DFT results

formula  space group  case  functional  result
cesium rubidium gold phosphide (CsRbAuP)  P2$_{1}$/m  -  DFT-PBEsol  average electron effective mass 0.37 m_0
scandium gold oxide (ScAuO$_{2}$)  R$\bar{3}$m  biaxial ε$_{∥}$ = +3%, (0001) plane  AM05  strain energy 15.48 meV per atom; mean in-plane stress (negative in compression) 5.755 GPa
niobium tungsten titanium carbide (Nb$_{2}$WTiC$_{4}$)  P3m1  -  r2SCAN+SOC  formation energy -0.25 eV/atom
PbH$_{2}$CdO$_{2}$Cl$_{2}$  P3m1  -  WC  hole effective mass m$_{h}$* harmonically averaged over directions 1.465 m_0; VRH shear modulus G 13.70 GPa; E$_{VRH}$ 37.82 GPa; elastic stiffness c11 73.66 GPa; elastic stiffness c12 46.36 GPa